{"compound": "(100) SrCa₃Hf₄O₁₂ surface", "space_group": "Pm", "method": "the study of adsorption in HSE06+D4 (starting from r²SCAN's structures)", "remark": "on one of two sides that nearly tie", "ΔE_F* (HSE06+D4) [eV]": 0.611}
{"compound": "Ca3Al2O6", "space_group": "I4/mmm", "system": "(001) surface", "method": "the study of adsorption in HSE06+D4 (starting from r²SCAN's structures)", "ΔE_F* (HSE06+D4) [eV]": 1.546}
{"compound": "MgHfO₃ (magnesium hafnate)", "space_group": "R-3", "system": "(0001) face", "method": "the study of adsorption in HSE06+D4 (starting from r²SCAN's structures)", "ΔE_F* (HSE06+D4) [eV]": 2.055}
{"compound": "(010) Ba₂MgO₃ surface", "space_group": "C2/c", "method": "the study of adsorption in HSE06+D4 (starting from r²SCAN's structures)", "ΔE_F* (HSE06+D4) [eV]": 0.192}
{"compound": "(001) Ba₂HfO₄ surface", "space_group": "I4/mmm", "method": "the study of adsorption in HSE06+D4 (starting from r²SCAN's structures)", "ΔE_F* (HSE06+D4) [eV]": 0.812}